Ba<sub>11</sub>GaSb<sub>9</sub> in Iba2 | r2SCAN+rVV10 | band centre from the valence band top (filled shells, Sb 5s) -8.20 eV | electrons per atom (filled shells, Sb 5p) 4.6 | band centre from the valence band top (filled shells, Sb 5p) -1.34 eV